Calculated properties

| crystal | symmetry | theory | result | lab value |
|---|---|---|---|---|
| AlCuHg2S4 | I-4, #82 | PET-MAD-S 1.6 (machine-learned potential) | elastic constant C44 32.19 GPa; Poisson's ratio (Hill average) 0.356; longitudinal speed of sound in a polycrystal 4.036 km/s; transverse speed of sound in a polycrystal 1.910 km/s; elastic Debye temperature 228.8 K | - |
| Hg2Zn3S3Se2 | R3m | PET-MAD-S 1.6 (machine-learned potential) | elastic constant C44 19.82 GPa; Poisson's ratio (Hill average) 0.339; longitudinal speed of sound in a polycrystal 3.818 km/s; transverse speed of sound in a polycrystal 1.886 km/s; elastic Debye temperature 220.7 K | - |
| Fe2MnNi | R-3m, #166 | MACE-MPA-0 (machine-learned potential) | elastic constant C44 60.98 GPa; Poisson's ratio (Hill average) 0.306; longitudinal speed of sound in a polycrystal 5.430 km/s; transverse speed of sound in a polycrystal 2.868 km/s; elastic Debye temperature 426.6 K | - |
| BaCaHP | P63mc, #186 | PET-OMat-S+D3(BJ) (machine-learned potential) | elastic constant C44 23.63 GPa; Poisson's ratio (Hill average) 0.296; longitudinal speed of sound in a polycrystal 4.094 km/s; transverse speed of sound in a polycrystal 2.205 km/s; elastic Debye temperature 247.3 K | - |
| CuNa2S4Ta | I-42m, #121 | PET-OMat-S (machine-learned potential) | elastic constant C44 1.58 GPa; Poisson's ratio (Hill average) 0.425 | - |
| Lu3C2 | P-3m1 | PET-MAD-S 1.6 (machine-learned potential) | elastic constant C44 42.67 GPa; Poisson's ratio (Hill average) 0.238; longitudinal speed of sound in a polycrystal 3.630 km/s; transverse speed of sound in a polycrystal 2.129 km/s; elastic Debye temperature 266.2 K | - |
| Co2Mo3Ni | P-6m2, #187 | SevenNet-0 (machine-learned potential) | elastic constant C44 52.55 GPa; Poisson's ratio (Hill average) 0.441 | - |
| HfNb3Se6 | R-3, #148 | MACE-MPA-0 (machine-learned potential) | elastic constant C44 32.13 GPa; Poisson's ratio (Hill average) 0.258; longitudinal speed of sound in a polycrystal 3.564 km/s; transverse speed of sound in a polycrystal 2.034 km/s; elastic Debye temperature 231.8 K | - |
| Al5Zn3 | R-3m, #166 | MACE-MPA-0 (machine-learned potential) | elastic constant C44 24.55 GPa; Poisson's ratio (Hill average) 0.390; longitudinal speed of sound in a polycrystal 4.682 km/s; transverse speed of sound in a polycrystal 1.991 km/s; elastic Debye temperature 265.3 K | - |
| PdSiTe | F-43m | DFT-PBEsol | elastic constant C44 9.94 GPa; Drude plasma energy (mean over directions) 2.338 eV; resistivity times mean free path, ρλ (mean over directions) 46.33 10⁻¹⁶ Ω m²; Poisson's ratio (Hill average) 0.431; longitudinal speed of sound in a polycrystal 4.165 km/s; transverse speed of sound in a polycrystal 1.452 km/s | - |
| CoIn2 | P4/mmm, #123 | SevenNet-0 (machine-learned potential) | elastic constant C44 15.46 GPa; Poisson's ratio (Hill average) 0.387; longitudinal speed of sound in a polycrystal 3.942 km/s; transverse speed of sound in a polycrystal 1.690 km/s; elastic Debye temperature 210.5 K | - |
| AlTaTi | P63/mmc, #194 | PET-MAD-S 1.6 (machine-learned potential) | elastic constant C44 72.21 GPa; Poisson's ratio (Hill average) 0.236; longitudinal speed of sound in a polycrystal 5.488 km/s; transverse speed of sound in a polycrystal 3.226 km/s; elastic Debye temperature 417.3 K | - |
| As4Au2Ba3Hg2 | P-3m1, #164 | DFT-PBEsol | elastic constant C44 12.74 GPa; Poisson's ratio (Hill average) 0.319; longitudinal speed of sound in a polycrystal 3.179 km/s; transverse speed of sound in a polycrystal 1.639 km/s; elastic Debye temperature 182.9 K | - |
| RhRuZr2 | Fm-3m, #225 | DFT-r2SCAN | elastic constant C44 56.33 GPa; Poisson's ratio (Hill average) 0.390; longitudinal speed of sound in a polycrystal 5.140 km/s; transverse speed of sound in a polycrystal 2.185 km/s; elastic Debye temperature 283.4 K | - |
| HfZr2VN4 | P-6m2 | PET-MAD-S 1.6 (machine-learned potential) | elastic constant C44 143.0 GPa; Poisson's ratio (Hill average) 0.218; longitudinal speed of sound in a polycrystal 7.303 km/s; transverse speed of sound in a polycrystal 4.383 km/s; elastic Debye temperature 649.1 K | - |
| B2Mo | P63/mmc, #194 | PET-OMat-S (machine-learned potential) | elastic constant C44 213.3 GPa; Poisson's ratio (Hill average) 0.216; longitudinal speed of sound in a polycrystal 9.185 km/s; transverse speed of sound in a polycrystal 5.529 km/s; elastic Debye temperature 868.8 K | B2Mo (phase not stated): Debye temperature = 534 K (calorimetric, low temperature, acoustic modes only convention, low-temperature heat capacity) |
| Sr3AsBr3 | Pm-3m | DFT-PBEsol | elastic constant C44 13.33 GPa; Poisson's ratio (Hill average) 0.244; longitudinal speed of sound in a polycrystal 3.830 km/s; transverse speed of sound in a polycrystal 2.230 km/s; elastic Debye temperature 227.8 K | - |
| AlGeMg6 | P4/mmm, #123 | PET-OMat-S (machine-learned potential) | elastic constant C44 20.19 GPa; Poisson's ratio (Hill average) 0.293; longitudinal speed of sound in a polycrystal 5.237 km/s; transverse speed of sound in a polycrystal 2.835 km/s; elastic Debye temperature 343.7 K | - |
| La2O2Te | P-3m1, #164 | MACE-MPA-0 (machine-learned potential) | elastic constant C44 45.74 GPa; Poisson's ratio (Hill average) 0.278; longitudinal speed of sound in a polycrystal 4.312 km/s; transverse speed of sound in a polycrystal 2.390 km/s; elastic Debye temperature 280.0 K | - |
| Au2BaMg | R-3m, #166 | PET-OMat-S (machine-learned potential) | elastic constant C44 16.97 GPa; Poisson's ratio (Hill average) 0.295; longitudinal speed of sound in a polycrystal 2.854 km/s; transverse speed of sound in a polycrystal 1.540 km/s; elastic Debye temperature 169.2 K | - |
| Au2SrZn | R-3m, #166 | SevenNet-l3i5 (machine-learned potential) | elastic constant C44 14.04 GPa; Poisson's ratio (Hill average) 0.361; longitudinal speed of sound in a polycrystal 2.760 km/s; transverse speed of sound in a polycrystal 1.286 km/s; elastic Debye temperature 149.3 K | - |
| CsF3 | R-3m, #166 | PET-MAD-S 1.6 (machine-learned potential) | elastic constant C44 4.87 GPa; Poisson's ratio (Hill average) 0.294; longitudinal speed of sound in a polycrystal 2.781 km/s; transverse speed of sound in a polycrystal 1.502 km/s; elastic Debye temperature 186.2 K | - |
| Pt2Ta5Zr | P-4m2, #115 | MACE-MPA-0 (machine-learned potential) | elastic constant C44 68.84 GPa; Poisson's ratio (Hill average) 0.342; longitudinal speed of sound in a polycrystal 4.692 km/s; transverse speed of sound in a polycrystal 2.302 km/s; elastic Debye temperature 296.2 K | - |
| GePb3Ti4Y4 | I4mm, #107 | PET-OMat-S (machine-learned potential) | elastic constant C44 37.47 GPa; Poisson's ratio (Hill average) 0.282; longitudinal speed of sound in a polycrystal 4.079 km/s; transverse speed of sound in a polycrystal 2.249 km/s; elastic Debye temperature 258.5 K | - |